r2SCAN meta-GGA predicts that the (130) orthorhombic SrCuScTe2S surface in Cmcm (Cu termination above SrS, from the bulk band edges) has a CBM depth below vacuum of 3.7 eV.
r2SCAN+rVV10 with HSE06 band edges predicts that the Cd vacancy (V_Cd) in cubic ordered Cd0.75Zn0.25Te in P-43m (at the chemical potential limit most favorable to the defect) has a formation energy with the Fermi level at midgap of 0.93 eV.
r2SCAN with HSE06 band edges gives the Zn vacancy (V_Zn) in sphalerite ZnSe (at the chemical potential limit most favorable to the defect) a formation energy with the Fermi level at midgap of 1.01 eV.
r2SCAN with HSE06 band edges predicts that a N substitutional on O (N_O) in rhombohedral K2Cd(SeO3)2 in R-3m (at the chemical potential limit most favorable to the defect) has an energy of formation for net charge +1 with the electron chemical potential at the VBM of 3.04 eV, an energy of formation for net charge 0 with the electron chemical potential at the VBM of 4.11 eV and an energy of formation for net charge -1 with the electron chemical potential at the VBM of 6.38 eV.
HSE06 hybrid DFT predicts that a Cl substitutional on O (Cl_O) in orthorhombic GaAlO3 in Pna2_1 (4a site at (0.03, 0.34, 0.06)) (remark: further charges may be stable) has an E(+1/0) - E_VBM of 5.26 eV and an E_CBM - E(+1/0) of 0.02 eV.
r2SCAN with HSE06 band edges predicts that the O vacancy (V_O) in orthorhombic MgBeO2 in Pna2_1 (4a site at (0.11, 0.15, 0.43)) (remark: further charges may be stable) has a zero-phonon energy for electron capture at a centre of charge +2 of 3.30 eV, a dFC (electron capture, initial charge state +2) of 1.40 eV, an average vibrational quantum for electron capture by a centre of charge +2 of 69 meV, a lower limit of the Huang-Rhys parameter for electron capture at q = +2 of 20.5, a classical CC-diagram barrier to nonradiative electron trapping by a defect of charge +2 of 0.64 eV and a luminescence band maximum for radiative capture of an electron by the defect with charge +2 of 1.90 eV.
r2SCAN meta-GGA predicts that the (0001) hexagonal SrZn5 surface in P6/mmm (3 Zn termination above SrZn2) has an electron work function of 4.6 eV.
r2SCAN meta-GGA gives a dilute solid solution of arsenic in ThCr2Si2-type SrCo2Si2 (remark: it replaces Si) a solution enthalpy at the solid solubility limit of 1.53 eV and a misfit volume ΔV of 1.4 Å³ per solute atom.
r2SCAN meta-GGA predicts that the (010) surface of FeCo6Al5 in Cmmm (ending in Co2Al2 over FeCo2Al) has an electron work function of 4.8 eV.
r2SCAN meta-GGA predicts that Ir/Ta site exchange in tetragonal IrTaO4 in I4_1md (charge: 0) has a site-exchange energy for two neighboring atoms of 0.10 eV.
r2SCAN meta-GGA gives the (001) monoclinic Y2PtSn surface in P2_1/m (Y termination above Sn) an electron work function of 2.8 eV.
r2SCAN+rVV10 with HSE06 band edges predicts that H in an interstitial position (H_i) in orthorhombic CsSeCN in Pnma has an E(+1/0) - E_VBM of 1.97 eV, an E_CBM - E(+1/0) of 2.96 eV, an E(0/−1) - E_VBM of 2.26 eV and an E_CBM - E(0/−1) of 2.67 eV.